Crystal & Space group & Case & Functional & E_vac − E_VBM [eV] \\
\hline
monoclinic Li₂N₄NbTa & C2/m, no. 12 & (010) surface plane, 7.6 Å thick film & LDA & 4.62 \\